formula, case, functional, remark, result
amorphous InGaZnO4 (cooled at 270 K/ps), "Ga atom (bonded to 4 O at 1.83 to 1.88 Å), defect-free, quenched sample 7", r2SCAN with semicore states, such values missed their lab check; a learned potential made the glass, C_Q (e²qQ/h) of ⁷¹Ga 15.3 MHz
Ga2O3 (amorphous), "Ga atom (bonded to 6 O; to 5 O without the defect; 3.80 Å from the defect) at an O vacancy (charge 0; the missing O was bonded to 3 Ga; nearest metals Ga at 1.7 Å, Ga at 1.9 Å, Ga at 3.1 Å, Ga at 3.2 Å and Ga at 3.7 Å)", r2SCAN, such values missed their lab check; a learned potential made the glass; includes a lasting rearrangement of the glass, C_Q (e²qQ/h) of ⁷¹Ga 13.3 MHz; asymmetry parameter of the nuclear quadrupole interaction 0.08